DFT results

We ran MACE-MPA-0 (machine-learned potential) on Fe₂MnNi₅Pt₂ in No. 123 and found that its formation energy is -0.06 eV/atom.
We ran r2SCAN meta-GGA on IrPt₁₂Rh₂ in No. 87 (pressure: 20 GPa) and found that its volume is 14.2 Å³/atom.
When Co₂Hf₃Pt₂Si₅ in No. 25 is calculated with OFR2, the calculated band gap is 0.00 eV.
When ordered LaFeSi₀.₅Ge₁.₅ in No. 2 is calculated with DFT (PBEsol), the calculated band gap is 0.00 eV.
When CrN₄Ta₄W₃ in No. 107 is calculated with v2-sregTM, the calculated band gap is 0.00 eV.
When B₆Hf₂Ta in No. 191 is calculated with r2SCAN meta-GGA, the elastic constant C33 is 446.9 GPa, the elastic constant C44 is 256.1 GPa, the Poisson's ratio (Hill average) is 0.171, the longitudinal speed of sound in a polycrystal is 7.151 km/s, the transverse speed of sound in a polycrystal is 4.503 km/s and the elastic Debye temperature is 694.7 K.
We ran HISS on Co₄CuMnSn₂ in No. 123 (remark: doubtful: it relaxed to a cell whose proportions differ from the given one's by over 8%) and found that its density of states within about 0.4 eV of the Fermi level is 0.249 states/eV per atom, its spin polarisation near the Fermi level is -19.04 % and its largest spin moment on one atom is 4.194 μB.
When ordered Ga₀.₇₅Al₀.₂₅P₀.₅As₀.₅ in No. 42 is calculated with HSE06 hybrid DFT, the calculated band gap is 1.92 eV.
When Sr2BiI in R-3m is calculated with HSE06 hybrid DFT, the elastic constant C13 is 12.93 GPa, the elastic constant C33 is 29.28 GPa, the elastic constant C44 is 11.55 GPa, the Poisson's ratio (Hill average) is 0.258, the longitudinal speed of sound in a polycrystal is 2.726 km/s and the transverse speed of sound in a polycrystal is 1.558 km/s.
When ordered Mg₀.₂₅Zn₀.₇₅Te₀.₂₅Se₀.₇₅ in No. 8 is calculated with PET-OMAD-S (machine-learned potential), the formation energy is -0.70 eV/atom.
We ran HSE03 on KLiMoO₄ in No. 82 and found that its calculated band gap is 5.96 eV.
When GeHf₂O₈Zr in No. 121 is calculated with DFT (PBEsol) (remark: doubtful), the mean distance from the Ge site to its 4 nearest neighbours is 1.784 Å.
When Mo₅N₃W in No. 156 is calculated with r2SCAN meta-GGA, the formation energy is -0.28 eV/atom.
We ran DFT (PBEsol) on C₂N₂NbTi₃ in No. 160 (-1.5% uniaxial strain parallel to [11-20]) and found that its density of states within about 0.2 eV of the Fermi level is 0.356 states/eV per atom, its energy relative to the unstrained cell is 3.263 meV/atom and its uniaxial stress, positive in tension is -7.103 GPa.
We ran r2SCAN meta-GGA on CoMn₃W₂ in No. 166 and found that its reflectance at 589 nm is 64.20 %, its refractive index at 589 nm is 3.166, its extinction coefficient at 589 nm is 4.245, its refractive index at 193 nm is 1.038 and its extinction coefficient at 193 nm is 2.779.
We ran HSE06 hybrid DFT on Al₃Co₄Ni₂ in No. 164 and found that its volume is 12.0 Å³/atom.
When S₄SnZr in No. 12 (in the ZrTiS₄ lattice) is calculated with HSE06+D3(BJ), the calculated smallest direct gap is 1.692 eV.
We ran HSEsol on S₈TaVW₂ in No. 44 and found that its net magnetic moment is 0.16 μB/atom.
We ran DFT-LDA on FeIrTi₂ in No. 123 and found that its net magnetic moment is 0.14 μB/atom.
When Co₂Hf₄NiPt in No. 6 (pressure: 20 GPa) is calculated with DFT (PBEsol), the calculated band gap is 0.00 eV.
We ran TM on cubic perovskite KO₃U and found that its volume is 15.9 Å³/atom.
We ran DFT-LDA on monoclinic NbO₄Y and found that its calculated smallest direct gap is 3.738 eV. When it is measured, the optical gap is 4.4 eV (luminescence excitation spectrum).
We ran r2SCAN meta-GGA on ordered Ni₃Al₀.₅Ga₀.₅Si₂ in No. 191 and found that its density is 6.031 g/cm³, its mean distance to the nearest neighbour is 2.358 Å, its lattice constant a is 4.879 Å, its lattice constant c is 7.494 Å and its mean distance from the Ni site to its 10 nearest neighbours is 2.401 Å.
We ran SCAN+rVV10 on BPRu₂Y in No. 63 and found that its volume is 14.8 Å³/atom.